crystal; symmetry; system; theory; result
antifluorite Li2O(111) surface; -; 10.7 Å thick; DFT-PBE; "average nearest-neighbor distance 1.999 Å; z_max − z_min of the slab's atomic positions 9.293 Å; smallest interatomic separation 1.989 Å"
ordered Mg0.2Zn0.8O(100) surface; C2/m, no. 12; 8.7 Å thick; DFT-r2SCAN; "average nearest-neighbor distance 1.976 Å; z_max − z_min of the slab's atomic positions 7.659 Å; smallest interatomic separation 1.852 Å"
WIrO4(010) surface; Cmmm, no. 65; 13.4 Å thick; DFT-PBEsol; "average nearest-neighbor distance 1.956 Å; z_max − z_min of the slab's atomic positions 12.53 Å; smallest interatomic separation 1.909 Å"
BiSbS3; R3m, no. 160; freestanding sheet, thickness 1 layer; PBE+D3(BJ); "average nearest-neighbor distance 2.734 Å; distance between the outermost atomic planes 6.578 Å; unit-cell edge length a 3.935 Å"
Pt3Ag2(001) surface; C2/m, no. 12; 13.5 Å thick; DFT-r2SCAN; "average nearest-neighbor distance 2.744 Å; z_max − z_min of the slab's atomic positions 12.74 Å; smallest interatomic separation 2.706 Å"
Zn3STe2(11-20) surface; P3m1, no. 156; 8.3 Å thick; DFT-PBEsol; "average nearest-neighbor distance 2.434 Å; z_max − z_min of the slab's atomic positions 6.985 Å; smallest interatomic separation 2.256 Å"
alpha-SnS(010) surface; Pnma, no. 62; 8.1 Å thick; DFT-PBE; "average nearest-neighbor distance 2.570 Å; z_max − z_min of the slab's atomic positions 5.963 Å; smallest interatomic separation 2.528 Å"
ordered Ge0.5SiSn0.5C(100) surface; I-4m2, no. 119; 7.0 Å thick; DFT-PBE; "average nearest-neighbor distance 2.025 Å; z_max − z_min of the slab's atomic positions 5.577 Å; smallest interatomic separation 1.812 Å"
AgAu2; Immm; (010) surface, 8.2 Å film; DFT-PBEsol; "average nearest-neighbor distance 2.837 Å; z_max − z_min of the slab's atomic positions 6.060 Å; smallest interatomic separation 2.820 Å"
RuAl2(10-10) surface; P-3m1, no. 164; 4.9 Å thick; DFT-PBEsol; "average nearest-neighbor distance 2.453 Å; z_max − z_min of the slab's atomic positions 3.681 Å; smallest interatomic separation 2.436 Å"
CoAl; P-6m2; (11-20) surface, 4.1 Å film; DFT-PBEsol; "average nearest-neighbor distance 2.356 Å; z_max − z_min of the slab's atomic positions 2.835 Å; smallest interatomic separation 2.270 Å"
PdNiGeSi(100) surface; Pmn2_1, no. 31; 3.5 Å thick; DFT-PBE; "average nearest-neighbor distance 2.271 Å; z_max − z_min of the slab's atomic positions 2.225 Å; smallest interatomic separation 2.192 Å"